Task: estimate the vdW-DF2 result for bromine adatom on the clean TiN (100) surface (adsorbate loading of 0.86 per nm²).
Answer: shortest bond from adsorbate Br to surface Ti 2.58 Å

Task: estimate the r²SCAN+rVV10 result for Br2 adsorbed on bare C54-TiSi2(001) (coverage 0.64 per nm², reacted: split into 2 × Br (on Ti), 1 Br-Br bond opened) (remark: the thin slab distorts; the surface is metastable, as it has a lower form).
Answer: shortest bond from adsorbate Br to surface Ti 2.42 Å

Q: What does r²SCAN+rVV10 give for atomic Br adsorbed on bare anatase TiO2(101) (adsorbate loading of 0.86 per nm²)?
A: The shortest bond from adsorbate Br to surface Ti is 2.73 Å.

Q: What does rev-vdW-DF2 give for surface-bound SiBrI on (210)-oriented TiSi (silicon termination, axial lengths b < c < a)?
A: The shortest bond from adsorbate Br to surface Ti is 2.67 Å, the shortest bond from adsorbate Si to surface Ti is 2.45 Å, the shortest bond from adsorbate Si to surface Si is 2.83 Å, the shortest bond from adsorbate I to surface Ti is 2.89 Å, the Br-Si bond length within the adsorbate is 2.43 Å and the Si-I bond length within the adsorbate is 2.67 Å.